Relaxed structures from a DFT study of Mo substituting for Si at the (011) twin boundary in MnP-type NiSi

They can include metastable forms and reference structures, such as a clean host or a free molecule. Learned potentials proposed many of the starting structures, and made any amorphous part.

A slab (MoNi80Si79), relaxed in r2SCAN with the first 24 atoms held:
160
Lattice="5.111 6.4961 0 -5.111 6.4961 0 0 0 40.47" pbc="T T F"
Si -0.293 2.347 19.711
Si 0.298 5.595 19.711
Si -0.293 8.843 19.711
Si 0.298 12.091 19.711
Si -2.95 4.055 20.719
Si 2.161 4.055 20.719
Si -2.156 7.303 20.719
Si 2.955 7.303 20.719
Ni 1.278 2.13 21.662
Ni -1.276 2.772 21.68
Ni -1.273 5.379 21.662
Ni 3.838 5.378 21.662
Ni -3.829 6.02 21.68
Ni 1.282 6.02 21.68
Ni 1.278 8.627 21.662
Ni -1.276 9.268 21.68
Si -0.399 0.802 22.62
Si 0.404 4.05 22.62
Si -0.399 7.298 22.62
Si 0.404 10.546 22.62
Si -2.842 5.568 23.636
Si 2.269 5.568 23.636
Si -2.263 8.816 23.636
Si 2.848 8.816 23.636
Si -2.063 9.142 6.334
Si -3.147 6.124 6.388
Ni -1.479 4.743 6.587
Si 2.256 5.953 6.595
Si 2.945 9.164 6.816
Ni 1.406 3.951 6.92
Ni -1.291 7.253 7.145
Ni 1.207 10.514 7.159
Ni 3.907 7.221 7.349
Ni -1.301 11.081 7.477
Ni 1.321 7.706 7.626
Ni -3.783 7.942 7.587
Si 0.104 5.686 7.922
Si -0.354 9.116 8.201
Si 0.392 12.378 8.246
Mo -0.372 3.188 8.402
Si 2.174 4.024 9.083
Si -2.806 4.086 9.142
Si -2.172 7.402 9.206
Si 2.974 7.577 9.305
Ni -1.169 5.418 10.025
Ni 3.82 5.484 9.973
Ni 1.319 6.067 10.112
Ni 1.191 8.745 10.062
Ni 1.306 2.156 10.159
Ni -3.742 6.015 10.332
Ni -1.308 9.299 10.339
Ni -1.34 2.776 10.654
Si -0.33 0.805 11.099
Si 0.419 4.139 11.093
Si -0.328 7.33 11.111
Si 0.352 10.63 11.084
Si 2.832 5.782 12.01
Si -2.147 5.77 12.088
Si -2.871 9.055 12.142
Si 2.116 9.048 12.171
Ni -3.849 7.094 12.846
Ni 1.231 7.092 12.933
Ni -1.226 10.375 12.865
Ni -1.243 3.847 12.95
Ni 3.797 7.697 13.147
Ni 1.327 4.437 13.214
Ni -1.295 7.672 13.214
Ni 1.299 10.962 13.193
Si 0.379 2.482 13.988
Si -0.364 5.724 14.014
Si 0.348 9.015 14.018
Si -0.374 12.268 13.973
Si 2.922 4.117 14.949
Si -2.909 7.355 14.947
Si -2.216 4.127 14.977
Si 2.211 7.374 14.968
Ni -1.231 2.183 15.721
Ni -3.884 5.426 15.738
Ni 1.247 5.424 15.735
Ni -1.24 8.665 15.743
Ni 1.322 2.746 16.082
Ni -1.314 6.005 16.097
Ni 3.799 6.004 16.073
Ni 1.314 9.253 16.1
Si 0.364 0.809 16.871
Si -0.354 4.057 16.874
Si 0.37 7.301 16.883
Si -0.37 10.552 16.878
Si -2.908 5.65 17.826
Si 2.211 5.65 17.822
Si -2.203 8.897 17.828
Si 2.912 8.897 17.82
Ni 1.243 3.717 18.6
Ni -1.239 6.964 18.601
Ni 3.874 6.965 18.6
Ni 1.244 10.213 18.601
Ni -1.332 4.27 18.975
Ni -3.774 7.521 18.976
Ni 1.341 7.519 18.984
Ni -1.335 10.767 18.98
Ni -1.215 4.238 24.356
Ni -3.89 7.486 24.356
Ni 1.221 7.486 24.355
Ni -1.215 10.735 24.355
Ni 1.318 3.692 24.743
Ni -1.312 6.94 24.744
Ni 3.799 6.94 24.744
Ni 1.318 10.188 24.744
Si -0.339 2.37 25.515
Si 0.346 5.619 25.515
Si -0.339 8.866 25.515
Si 0.346 12.115 25.516
Si -2.186 4.018 26.464
Si 2.926 4.018 26.464
Si -2.919 7.265 26.465
Si 2.192 7.266 26.464
Ni 1.244 2.715 27.267
Ni -1.238 5.963 27.267
Ni 3.873 5.963 27.267
Ni 1.244 9.211 27.267
Ni -1.315 2.132 27.596
Ni -3.79 5.38 27.596
Ni 1.322 5.38 27.595
Ni -1.315 8.628 27.596
Si 0.357 0.826 28.376
Si -0.351 4.074 28.376
Si 0.357 7.322 28.376
Si -0.351 10.571 28.376
Si -2.192 5.675 29.345
Si 2.919 5.675 29.345
Si -2.913 8.923 29.345
Si 2.198 8.923 29.345
Ni 1.252 4.365 30.13
Ni -1.246 7.613 30.131
Ni 3.865 7.613 30.131
Ni 1.252 10.862 30.131
Ni -1.32 3.784 30.439
Ni -3.785 7.033 30.439
Ni 1.326 7.033 30.439
Ni -1.32 10.281 30.439
Si 0.34 2.473 31.21
Si -0.333 5.721 31.21
Si 0.34 8.969 31.21
Si -0.333 12.217 31.21
Si -2.898 3.954 32.261
Si 2.213 3.954 32.261
Si -2.207 7.202 32.261
Si 2.904 7.202 32.262
Ni -1.205 2.642 32.952
Ni -3.899 5.891 32.953
Ni 1.212 5.891 32.953
Ni -1.206 9.139 32.953
Ni 1.279 2.008 33.189
Ni -1.272 5.256 33.188
Ni 3.839 5.256 33.189
Ni 1.279 8.504 33.189
Si -0.4 0.706 33.965
Si 0.406 3.954 33.965
Si -0.4 7.202 33.965
Si 0.406 10.45 33.965
